Zr2Nb2C3 (zirconium niobium carbide) [R-3m], neutral C vacancy (next to 6 Nb), 28-atom cell, from the pure elements by MACE-MPA-0 (machine-learned potential) => formation enthalpy 0.72 eV